compound	space group	system	theory	formation enthalpy [eV]
Ti$_6$Ga$_2$O	Fm$\bar{3}$m, #225	point defect V$_\text{O}^{0}$, pure-element reservoirs, 36-atom supercell	DFT-PBEsol	5.91